DFT results

According to ωB97M-V//r²SCAN+rVV10, the reaction Ni* + 2 Cl* + H2O(g) → Ni vacancy + NiCl(OH)(g) + HCl(g) at a top Ni atom (originally bonded to 5 Cl) on (10-14) NiCl2 (surface unit cell of 1.44 nm²) (remark: r2SCAN+rVV10 missed its lab check on which materials etch) has an overall ΔE per removed atom of 4.29 eV.

According to r²SCAN+rVV10, the reaction Pd* + 2 Cl* + TMEDA(g) → Pd vacancy + PdCl2(TMEDA)(g) (TMEDA = tetramethylethylenediamine) at a top Pd atom (originally bonded to 4 Cl) on α-PdCl2(110) surface (surface unit cell of 1.55 nm²) (remark: not checked against measurements) has an overall ΔE per removed atom of 1.83 eV.

At the rev-vdW-DF2//r²SCAN+rVV10 level, the etch reaction 1/2 In2O3(s) + 3 HCl(g) + 2 NMe3(g) → InCl3(NMe3)2(g) + 1.5 H2O(g) of periodic bulk crystal of In2O3 in Ia-3 (remark: only r2SCAN+rVV10 has a lab check's verdict) shows an overall ΔE per removed atom of -2.76 eV.

At the HSE06-D3(BJ)//r²SCAN+rVV10 level, the reaction Hf* + 4 F* + 4 Sn(acac)2(g) → Hf(acac)4(g) + 4 SnF(acac)(g) at the added Hf atom (originally bonded to 6 F) on HfF4(100) with one added HfF4 unit (surface unit cell of 1.52 nm²) (remark: r2SCAN+rVV10 missed its lab check on which materials etch) shows an overall ΔE per removed atom of 0.83 eV.

At the HSE06-D3(BJ)//r²SCAN+rVV10 level, the reaction Mg* + 2 F* + Al(CH3)3(g) → Mg vacancy + MgF(CH3)(g) + AlF(CH3)2(g) at a top Mg atom (originally bonded to 5 F) on (110) MgF2 (surface unit cell of 1.58 nm²) (remark: r2SCAN+rVV10 missed its lab check on which materials etch) shows an overall ΔE per removed atom of 5.83 eV.

At the r²SCAN+rVV10 level, the etch reaction YF3(s) + 2 H2(g) → YH2F(g) + 2 HF(g) of periodic bulk crystal of YF3 in Pnma shows an overall ΔE per removed atom of 9.70 eV.

According to r²SCAN+rVV10, the reaction Al* + 3 F* + 2 H2(g) → Al vacancy + AlH2F(g) + 2 HF(g) at a top Al atom (originally bonded to 3 F and 3 O) on fluorinated α-Al2O3 (0001) surface with an F coverage of 10.2 nm⁻² (surface: rebuilt, cell area: 1.37 nm²) (remark: this method missed its lab check on which materials etch; the starting site has a lower form; the surface has many rebuilt forms, and lower ones may exist) has an overall ΔE per removed atom of 8.19 eV.

According to RPBE//r²SCAN+rVV10, the etch reaction MgCl2(s) + 2 H2(g) → MgH2(g) + 2 HCl(g) of bulk MgCl2 in R-3m (remark: only r2SCAN+rVV10 has a lab check's verdict) has an overall ΔE per removed atom of 5.11 eV.

At the rev-vdW-DF2//r²SCAN+rVV10 level, the reaction Fe* + 3 Hacac(g) → Fe vacancy holding 3 H + Fe(acac)3(g) at a top Fe atom (originally bonded to 5 O) on bare α-Fe2O3(01-12) (1.35 nm² cell) (remark: r2SCAN+rVV10 missed its lab check on which materials etch; another spin state is close in energy) shows an overall ΔE per removed atom of -0.80 eV.

According to ωB97M-V//r²SCAN+rVV10, the reaction Zr* + 4 F* + 2 SiBr4(g) → Zr vacancy + ZrF2Br2(g) + 2 SiFBr3(g) at a top Zr atom (originally bonded to already come out onto the surface, 6.4 Å from its site, and has 6 F) on fluorinated m-ZrO2(-111) with 18.0 F/nm² (surface: rebuilt, cell area: 1.33 nm²) (remark: r2SCAN+rVV10 missed its lab check on which materials etch; the surface has many rebuilt forms, and lower ones may exist; the surface is metastable, as it has a lower form) has an overall ΔE per removed atom of 1.89 eV.

At the r²SCAN+rVV10 level, the reaction Ti* + 4 F* + 2 HCl(g) → Ti vacancy + TiF2Cl2(g) + 2 HF(g) at a top Ti atom (originally bonded to 4 O and 2 F) on fluorinated anatase TiO2(101) (10.3 F nm⁻²) (surface unit cell of 1.16 nm²) (remark: this method missed its lab check on which materials etch) shows an overall ΔE per removed atom of 4.05 eV.

According to RPBE//r²SCAN+rVV10, the reaction In* + 3 F* + 2 C2H6(g) → In vacancy + InF(C2H5)2(g) + 2 HF(g) at a top In atom (originally bonded to 6 F) on (01-12) InF3 (surface unit cell of 1.17 nm²) (remark: r2SCAN+rVV10 missed its lab check on which materials etch) has an overall ΔE per removed atom of 4.81 eV.

According to r²SCAN+rVV10, the reaction Al* + 3 F* + 3 HI(g) → AlI3(g) + 3 HF(g) at the added Al atom (originally bonded to 5 F) on α-AlF3(01-12) with one added AlF3 unit (1.92 nm² cell) (remark: this method missed its lab check on which materials etch) has an overall ΔE per removed atom of 4.47 eV.

According to HSE06-D3(BJ)//r²SCAN+rVV10, the etch reaction ZnCl2(s) + 2 CH3CN(g) → ZnCl2(CH3CN)2(g) of periodic bulk crystal of ZnCl2 in Pna21 (remark: only r2SCAN+rVV10 has a lab check's verdict) has an overall ΔE per removed atom of 0.49 eV.

According to rev-vdW-DF2//r²SCAN+rVV10, the reaction Zr* + 4 F* + 2 Ga(NMe2)3(g) → ZrF2(NMe2)2(g) + 2 GaF(NMe2)2(g) at the added Zr atom (originally bonded to 6 F) on β-ZrF4(100) decorated with a single ZrF4 unit (surface unit cell of 1.54 nm²) (remark: r2SCAN+rVV10 missed its lab check on which materials etch) has an overall ΔE per removed atom of 2.17 eV.

At the rev-vdW-DF2//r²SCAN+rVV10 level, the etch reaction CoCl2(s) + en(g) → CoCl2(en)(g) (en = ethylenediamine) of periodic bulk crystal of CoCl2 in R-3m (remark: only r2SCAN+rVV10 has a lab check's verdict) shows an overall ΔE per removed atom of -0.04 eV.